r²SCAN predicts that a dilute Sr solute in theta-TaN (P-6m2) has a dissolution energy of strontium of 3.79 eV, a Sr dissolution enthalpy under solute-saturated conditions of 5.44 eV and a V(cell with one Sr solute) − V(pristine cell) of 8.6 Å^3.

r²SCAN gives an isolated Sr solute atom in trigonal Hf₃Sc₂N₄ (#164) a dissolution energy of strontium of 2.97 eV, a Sr dissolution enthalpy under solute-saturated conditions of 2.97 eV and a V(cell with one Sr solute) − V(pristine cell) of 11.1 Å^3.

r²SCAN predicts that an isolated Sr solute atom in hexagonal GaZr₄C₃ (#194) has a dissolution energy of strontium of 0.92 eV, a Sr dissolution enthalpy under solute-saturated conditions of 1.50 eV and a V(cell with one Sr solute) − V(pristine cell) of 8.8 Å^3.

r²SCAN predicts that a dilute Sr solute in YHfN2 (R-3m) has a dissolution energy of strontium of -0.23 eV, a Sr dissolution enthalpy under solute-saturated conditions of 0.41 eV and a V(cell with one Sr solute) − V(pristine cell) of 4.7 Å^3.